In₂CuNaSe₄ [I4̄, #82] by r²SCAN+rVV10 => energy above hull 56 meV/atom, cohesive energy 3.39 eV/atom, density 4.88 g/cm³
Bi₃SnAu₃ [R3̄, #148] by r²SCAN+rVV10 => electrons per atom (filled shells, Bi 6s) 1.9, band centre from the Fermi level (filled shells, Bi 6s) -11.04 eV, electrons per atom (filled shells, Bi 6p) 3.2, band centre from the Fermi level (filled shells, Bi 6p) -3.10 eV
Ca2PtSn [P21/m] by HSE06 hybrid DFT => computed band gap 0.00 eV
PtPd₂Mg₃Sc₃ [P6̄2m, #189] by r2SCAN meta-GGA => elastic constant (C11) 118 GPa, elastic constant (C12) 78.3 GPa, elastic constant (C13) 78.6 GPa, elastic constant (C33) 111 GPa, elastic constant (C44) 30.9 GPa
Ba4TaP4 [P42/nmc] by r²SCAN+rVV10 => mean Bader basin volume (Ba) 30.2 Å³, mean Bader basin volume (Ta) 15.6 Å³, mean Bader basin volume (P) 38.0 Å³
Ru₂MgBa₃O₉ [P6₃/mmc, #194] by r2SCAN meta-GGA => shear modulus 61.9 GPa, Young's modulus 158 GPa, Poisson ratio 0.28, density 6.35 g/cm³, hydrostatic bulk modulus 118 GPa, universal anisotropy index 0.20
Nb2WO6 [P42/mnm] by r²SCAN+U shifted to the HSE06 gap => refractive index at long wavelengths 3.36, electronic permittivity 11.3, refractive index at 589 nm 2.60, birefringence at long wavelengths 0.798, birefringence at 589 nm 0.439, onset of direct absorption at 1 per μm 0.89 eV
RhMnTiHf [P4mm, #99] by r2SCAN meta-GGA => wavelength (dip in reflectance) 620 nm, reflectance (dip in reflectance) 52 %
PdCs₂Br₂F₄ [I4/mmm, #139] by r²SCAN+SOC => valence spin splitting 0.00 meV, valence spin splitting coefficient α 0.00 eV Å, conduction spin splitting 0.00 meV, conduction spin splitting coefficient α 0.00 eV Å
C₂₂H₂₄Eu₂O₁₆ [P1̄, #2] by r²SCAN+rVV10 => electron mass (at 7° from a) 18 m_e, electron mass (at 11° from the normal to the ac plane) 44 m_e
Ir₃Ni₂Ca [P6/mmm, #191], 193Ir Mössbauer spectrum by r2SCAN meta-GGA => isomer shift against Ir metal (Ir) 1.50 mm/s
Sn₃Ti₄Sc₂N₃ [C2/c, #15] by r2SCAN meta-GGA => field gradient Vzz (Sc) 1.14 ×10²¹ V/m², field gradient's asymmetry (Sc) 0.24, quadrupole coupling size (Sc) 6.05 MHz, highest NQR line (Sc) 1.29 MHz
Mg₄BaGe₃ [P4/mmm, #123] by r2SCAN meta-GGA => quadrupole coupling size (Mg) 1.17 MHz, highest NQR line (Mg) 0.325 MHz
La4Si7 [C2221] by r2SCAN meta-GGA => plasma frequency 2.06 eV, rms Fermi velocity 2.87 ×10⁵ m/s, resistivity times mean free path 35.9 ×10⁻¹⁶ Ω m², lowest plasma frequency 2.01 eV, highest plasma frequency 2.12 eV, resistivity times mean free path along best axis 33.1 ×10⁻¹⁶ Ω m²
NH₄AsO₂ [P2₁/c, #14] by r²SCAN+rVV10 => nearest neighbours (N–H) 1.04 Å, nearest neighbours (H–O) 1.70 Å, nearest neighbours (As–O) 1.73 Å
Mn₂Ti₃WP₆O₂₄ [R3, #146] by r²SCAN+U => magnetisation 0.10 T